DFT results

Task: estimate the optB88-vdW on rev-vdW-DF2 geometries result for an ordered monolayer of the phosphonic acid C4H11O3P (R-PO(OH)2 → RPO3H* + ½ H2, R = butyl) on bare Co(0001) (3.81 molecules per nm², 1 per cell) (remark: not checked against measurements; uncertain by about 0.2 μB).
Answer: ΔM_spin of the FM slab upon adsorption 0.0 μB per molecule